Computed values

With LAK on r2SCAN geometries, we obtain for β-Ga2O3 (C2/m) with Sb on 8.33% of the Ga sites (3.2×10²¹ cm⁻³) (periodic array of neutral dopants, site beside 6 O, at the undoped r2SCAN lattice, site symmetry m, no spin-orbit coupling) (remark: not checked against measurements) a host-core-aligned shift of the valence band maximum (VBM) with doping of -0.048 eV, a remaining spectral weight at the top of the valence band of 85 % and a Sb character at the top of the valence band of 0.4 %. Calculations on the reaction SiFI3* → SiFI2* + I* on Ru/Si-terminated CsCl-type RuSi(110) with harmonic transition-state theory on RPBE//rev-vdW-DF2 (remark: the saddle is mainly another motion than the bond's breaking; the reactant is unbound in this method, so this means little) yield a log10 k$_{f}$(200 °C) in s⁻¹ of 10.8, a log10 k$_{f}$(300 °C) in s⁻¹ of 11.1 and a log10 k$_{f}$(400 °C) in s⁻¹ of 11.3. Calculations on the surface reaction PtO$_{2}$_ads → PtO_ads + O_ads on single-crystal Pt(111) with RPBE//rev-vdW-DF2 yield an E$_{a}$ from the adsorbed reactant of 1.16 eV and an E$_{TS}$ relative to the gas-phase reactant of -0.60 eV. Calculations on the pure edge ⟨100⟩ dislocation in cubic W (space group Im$\bar{3}$m, No. 229) (dislocation with b = ⟨100⟩ lying along ⟨011⟩ in the (011) slip plane, periodic dipole model, 20 Å between cores) with RPBE on PBEsol geometries (remark: not checked against measurements) yield an E$_{core}$ + E$_{el}$ per unit length of dislocation of 2.831 eV/Å. With optB88-vdW//rev-vdW-DF2, we obtain for CCHCCHC adsorbed on the Ru(10$\bar{1}$1) surface (remark: the same calculation in rev-vdW-DF2 missed its lab check) a formation energy referenced to gas-phase CH$_{4}$ and H$_{2}$ of 4.84 eV. Calculations on polar Pca2₁ ZrO$_{2}$ with cation-site fractions of 6.25% Sc and 6.25% Nb (fully relaxed, one Zr$_{28}$Sc$_{2}$Nb$_{2}$O$_{64}$ SQS, uniform switching through the tetragonal P4_2/nmc structure) with r2SCAN+rVV10 yield an average anion displacement relative to the cations of 0.575 Å and an effective anion charge averaged over the switching path of -1.98 e. Calculations on the reaction O-H* + O-Hf(MeCp)2(OMe)* → (O)2Hf(MeCp)2* + MeOH (later ligand exchange; following O-H* + Hf(MeCp)2Me(OMe) → O-Hf(MeCp)2(OMe)* + CH4; the grafted Hf is bonded to one O of the surface) on amorphous SiO$_{2}$ surface with an OH density of 4.1 nm⁻² (1.45 nm² surface cell) with rev-vdW-DF2//r2SCAN+rVV10 (remark: r2SCAN+rVV10 missed its lab check on barriers; one patch of a glass that a learned potential made) yield a barrier height of 0.86 eV, a backward barrier from the adsorbed products of 0.21 eV and an overall barrier height, largest energy difference between any state and a later, higher one, counting desorption of 1.01 eV. With CCSD(T)//ωB97X-D3(BJ), we obtain for the production of HOCO⁻ plus CF$_{3}$ by dissociative attachment of a free electron to vapor-phase CF$_{3}$COOH (parent molecule: trifluoroacetic acid) (remark: not checked against measurements) a 0 K thermochemical threshold energy of 2.38 eV. With r2SCAN+rVV10, we obtain for HCl/m-ZrO$_{2}$($\bar{1}$11) at a coverage of 5.3 HCl per nm², starting from the clean surface (1.33 nm² surface cell) (remark: a rebuilt layer, which a real surface needn't reach) a N$_{broken}$ (back bonds, per cell) of 4. With scalar-relativistic CCSD(T), we obtain for an isolated pair of neutral Co and Te atoms (lowest electronic state found, relative to the separate atoms) (remark: not checked against measurements; less sure, as one determinant describes the pair poorly) a pair potential V(r) at r = 2 Å of -1.310 eV and a pair potential V(r) at r = 2.2 Å of -2.111 eV. Calculations on an O atom (bonded to 4 In; 3.53 Å from the defect) at interstitial H (charge -1; as H on metal; nearest metals Ga at 1.5 Å, In at 1.9 Å, In at 3.1 Å, Ga at 3.2 Å and Ga at 3.2 Å) in amorphous oxide of In and Ga in the atomic ratio 1:1 with r2SCAN (remark: not checked against measurements; a learned potential made the glass; usually not the lowest form at this charge; without the cell's charged background, about 0.2 eV higher per unit of positive charge; with the core hole its sign may differ) yield a ΔE$_{B}$(O 1s, initial state) with respect to the pristine-film O average of -0.21 eV and a change in the atom's initial-state O 1s binding energy on introducing the defect of -0.37 eV. With r2SCAN, we obtain for Ca-Hf co-doped wurtzite GaN with 16.7% Ca and 16.7% Hf on the cation sites (zero stress, single Ga$_{32}$Ca$_{8}$Hf$_{8}$N$_{48}$ SQS, lowest-energy unconstrained switching path found, 48 f.u. reversed) (remark: not checked against measurements) an energy barrier to polarisation reversal, ΔE$_{b}$ of 66.5 meV per formula unit. Calculations on the gas-phase electron-impact dissociative ionization e + NbO$_{2}$Br → NbO$_{2}$⁺ + Br + 2e with CCSD(T)//ωB97X-D3(BJ) (remark: not checked against measurements; some of this molecule's thresholds have a large triples correction) yield a 0 K thermochemical threshold energy of 11.83 eV. With optB88-vdW//rev-vdW-DF2, we obtain for the surface reaction Al(N(CH$_{3}$)$_{2}$)F(ads) → Al(N(CH$_{3}$)$_{2}$)(ads) + F(ads) on Al$_{3}$Ti(110) with Al termination (remark: the same calculation in rev-vdW-DF2 missed its lab check) an E$_{a}$ from the adsorbed reactant of 1.03 eV. Calculations on Al incorporated on the Ta sublattice in theta-TaN with RPBE (remark: not checked against measurements) yield a lowest eigenvalue of the elastic dipole tensor (positive for lattice expansion) of -3.9 eV, a median of the three elastic dipole tensor eigenvalues (positive when the crystal tends to expand) of -3.9 eV and a highest principal component of the elastic dipole tensor, P$_{max}$ (positive for expansion of the host) of -2.3 eV. With r2SCAN + Landauer transport, we obtain for F at the asymmetric 104° grain boundary (2 -3 5)/(-1 0 -1) in MnP-type NiSi (lowest-energy decoration found, 3.16 solute atoms per nm²) (remark: this method missed its lab check on pure metals' clean boundaries; the solute changed the boundary's structure; may depend on the cell's size; may not be converged) a Δγ$_{GB}$ (specific resistance change from the clean GB) of 0.22 fΩ m², an area-normalized resistance of 2.16 fΩ m², an electron reflection coefficient R (mean), (2 $\bar{3}$ 5) side incidence of 54.8 %, an electron reflection coefficient R (mean), ($\bar{1}$ 0 $\bar{1}$) side incidence of 58.1 % and a ballistic Landauer conductance per unit area of 0.2612 ×10¹⁵ S/m².